DFT results

Cu4SiPS4 (I-4) by r2SCAN, from the optical spectrum -> Drude plasma energy ħω_p 2.09 eV
CaLaNd2Te4 (P4/mmm) by r2SCAN, from the optical spectrum -> Drude plasma energy ħω_p 4.64 eV
NiAs-type ScTe by r2SCAN+rVV10, from the optical spectrum -> Drude plasma energy ħω_p 3.19 eV
Ta4As3 (tantalum arsenide) (C2/m) by r2SCAN+rVV10, from the optical spectrum -> Drude plasma energy ħω_p 2.59 eV
Sc3ZrTiN5 (scandium zirconium titanium nitride) (R3m) by r2SCAN, from the optical spectrum -> Drude plasma energy ħω_p 4.85 eV
intermetallic Y2Au6Cd (I4/mmm), wavelength: 633, thickness: 10 by r2SCAN, from the optical spectrum -> Drude plasma energy ħω_p 5.27 eV
Zn4Sn3TaN8 (Cm), wavelength: 633, thickness: 10 by r2SCAN, from the optical spectrum -> Drude plasma energy ħω_p 2.12 eV
Tm5Mg2S8 (thulium magnesium sulfide) (Immm) by r2SCAN, from the optical spectrum -> Drude plasma energy ħω_p 4.07 eV
TlCdO2 (thallium cadmium oxide) (P4/mmm) by r2SCAN, from the optical spectrum -> Drude plasma energy ħω_p 4.41 eV
intermetallic MnCd2In4Pb2 (C2/m), wavelength: 633, thickness: 10 by r2SCAN, from the optical spectrum -> Drude plasma energy ħω_p 4.79 eV
ZnAl2Zr7N11 (zinc aluminum zirconium nitride) (Cm), wavelength: 555, thickness: 200 by r2SCAN, from the optical spectrum -> Drude plasma energy ħω_p 2.85 eV
Th6IrS4 (thorium iridium sulfide) (Cmcm) by r2SCAN, from the optical spectrum -> Drude plasma energy ħω_p 2.78 eV
intermetallic Ga3Bi (Pbcm) by r2SCAN+rVV10, from the optical spectrum -> Drude plasma energy ħω_p 3.48 eV
Mg13GeO12 (R-3m) by r2SCAN, from the optical spectrum -> Drude plasma energy ħω_p 3.28 eV
intermetallic Li2PtIn (F-43m), wavelength: 633, thickness: 10 by PBEsol, from the optical spectrum -> Drude plasma energy ħω_p 7.10 eV
AsSe (Cmcm) by r2SCAN, from the optical spectrum -> Drude plasma energy ħω_p 9.51 eV
Zr4Al5C7 (zirconium aluminum carbide) (P63/mmc) by r2SCAN+rVV10, from the optical spectrum -> Drude plasma energy ħω_p 3.58 eV
Sc3Si5 (scandium silicide) (Fdd2) by r2SCAN, from the optical spectrum -> Drude plasma energy ħω_p 3.22 eV
Zr2CN (C2/m) by r2SCAN, from the optical spectrum -> Drude plasma energy ħω_p 6.17 eV
La2Sc2O (lanthanum scandium oxide) (P4/mmm) by r2SCAN, from the optical spectrum -> Drude plasma energy ħω_p 3.66 eV
LiSrO (lithium strontium oxide) (P4/nmm) by r2SCAN, from the optical spectrum -> Drude plasma energy ħω_p 2.94 eV
Zr8N7 (C2/m) by r2SCAN, from the optical spectrum -> Drude plasma energy ħω_p 3.77 eV
PbIn8O8 (lead indium oxide) (Fm-3m) by r2SCAN, from the optical spectrum -> Drude plasma energy ħω_p 2.74 eV
MAX-phase V2GeC, wavelength: 1000, thickness: 10 by r2SCAN, from the optical spectrum -> Drude plasma energy ħω_p 4.16 eV
intermetallic Y2ZrIr (Pnma), wavelength: 633, thickness: 10 by r2SCAN, from the optical spectrum -> Drude plasma energy ħω_p 2.20 eV
MgCo2Ti9I6 (Pmm2), wavelength: 555, thickness: 200 by r2SCAN, from the optical spectrum -> Drude plasma energy ħω_p 1.24 eV
AgCuMgAlSe4 (I-4), wavelength: 1064, thickness: 10 by r2SCAN+rVV10, from the optical spectrum -> Drude plasma energy ħω_p 1.84 eV
SnW3O9 (tin tungsten oxide) (P6/mmm) by r2SCAN, from the optical spectrum -> Drude plasma energy ħω_p 4.33 eV
SrCo12B6 (strontium cobalt boride) (R-3m) by r2SCAN, from the optical spectrum -> Drude plasma energy ħω_p 2.62 eV
In3SnO6 (indium tin oxide) (R-3) by r2SCAN, from the optical spectrum -> Drude plasma energy ħω_p 3.54 eV
Sc5NbN6 (scandium niobium nitride) (C2/m) by r2SCAN, from the optical spectrum -> Drude plasma energy ħω_p 4.90 eV
CaLu3CO3 (I4132) by r2SCAN, from the optical spectrum -> Drude plasma energy ħω_p 3.64 eV